When Ag2ZnSiTe4 (No. 121) is calculated with r2SCAN+rVV10, the lattice thermal conductivity along the most conductive direction at 300 K (BTE, r2SCAN) is 1.38 W/mK.
We ran r2SCAN+rVV10 on magnesium mercury telluride (MgHg2Te3) (No. 44) (temperature: 300) and found that its lattice thermal conductivity along the most conductive direction at 300 K (BTE, r2SCAN) is 0.71 W/mK, its mean κ_lat at 300 K with no phonon–isotope scattering (r2SCAN phonon BTE) is 0.58 W/mK, its r2SCAN BTE 4ph share of heat-carrying phonon scattering at T = 300 K is 36.9 %, its phonon mean-free-path at a normalised accumulated thermal conductivity of 0.5 at 300 K (Peierls–Boltzmann equation, r²SCAN) is 17.5 nm, its r2SCAN-BTE κ_l ∥ a at 300 K is 0.44 W/mK and its κ_lat,b (300 K, BTE, r2SCAN) is 0.71 W/mK.
When zirconium tin oxide (ZrSnO4) (No. 13) (temperature: 300) is calculated with r2SCAN meta-GGA, the lattice thermal conductivity along the most conductive direction at 300 K (BTE, r2SCAN) is 14.10 W/mK, the mean κ_lat at 300 K with no phonon–isotope scattering (r2SCAN phonon BTE) is 12.58 W/mK, the r2SCAN BTE 4ph share of heat-carrying phonon scattering at T = 300 K is 2.6 %, the phonon mean-free-path at a normalised accumulated thermal conductivity of 0.5 at 300 K (Peierls–Boltzmann equation, r²SCAN) is 46.4 nm, the r2SCAN-BTE κ_l ∥ a at 300 K is 13.83 W/mK and the κ_lat,b (300 K, BTE, r2SCAN) is 10.00 W/mK.
We ran r2SCAN meta-GGA on La3NS3 (No. 62) and found that its lattice thermal conductivity along the most conductive direction at 300 K (BTE, r2SCAN) is 3.60 W/mK.
When orthorhombic CaZrO3 (No. 62) is calculated with r2SCAN meta-GGA, the lattice thermal conductivity along the most conductive direction at 300 K (BTE, r2SCAN) is 4.65 W/mK.
We ran r2SCAN meta-GGA on Ti3GeO8 (P-43m) and found that its lattice thermal conductivity along the most conductive direction at 300 K (BTE, r2SCAN) is 3.35 W/mK.
We ran r2SCAN+rVV10 on CaMgS2 (R-3m) and found that its lattice thermal conductivity along the most conductive direction at 300 K (BTE, r2SCAN) is 12.04 W/mK and its isotope effect P = κ_pure/κ_nat − 1 on the lattice thermal conductivity at 300 K in vdW-corrected r2SCAN is 4.3 %.
We ran r2SCAN meta-GGA on cesium lanthanum sulfide (CsLaS2) (No. 166) and found that its lattice thermal conductivity along the most conductive direction at 300 K (BTE, r2SCAN) is 3.16 W/mK.
When Ca2Nb2O7 (P-1) is calculated with r2SCAN meta-GGA, the lattice thermal conductivity along the most conductive direction at 300 K (BTE, r2SCAN) is 3.00 W/mK.
We ran r2SCAN meta-GGA on copper tantalum oxide (CuTaO3) (No. 12) and found that its lattice thermal conductivity along the most conductive direction at 300 K (BTE, r2SCAN) is 5.03 W/mK.
We ran r2SCAN meta-GGA on lead zirconium oxide (PbZrO4) (No. 13) (temperature: 300, grain: 20) and found that its lattice thermal conductivity along the most conductive direction at 300 K (BTE, r2SCAN) is 10.23 W/mK, its mean κ_lat at 300 K with no phonon–isotope scattering (r2SCAN phonon BTE) is 8.86 W/mK, its r2SCAN BTE 4ph share of heat-carrying phonon scattering at T = 300 K is 3.4 %, its phonon mean-free-path at a normalised accumulated thermal conductivity of 0.5 at 300 K (Peierls–Boltzmann equation, r²SCAN) is 47.8 nm, its r2SCAN-BTE κ_l ∥ a at 300 K is 9.63 W/mK and its κ_lat,b (300 K, BTE, r2SCAN) is 6.84 W/mK.
When Mg5SeS4 (No. 139) is calculated with r2SCAN meta-GGA, the lattice thermal conductivity along the most conductive direction at 300 K (BTE, r2SCAN) is 8.36 W/mK.
When yttrium copper telluride (YCuTe2) (No. 10) is calculated with r2SCAN+rVV10, the lattice thermal conductivity along the most conductive direction at 300 K (BTE, r2SCAN) is 3.00 W/mK.
We ran r2SCAN+rVV10 on cubic ZnTe and found that its lattice thermal conductivity along the most conductive direction at 300 K (BTE, r2SCAN) is 20.51 W/mK.
When barium titanium oxide (BaTi2O5) (No. 5) is calculated with r2SCAN meta-GGA, the lattice thermal conductivity along the most conductive direction at 300 K (BTE, r2SCAN) is 2.93 W/mK.
We ran r2SCAN+rVV10 on rubidium sodium telluride (RbNaTe) (No. 129) and found that its lattice thermal conductivity along the most conductive direction at 300 K (BTE, r2SCAN) is 2.14 W/mK.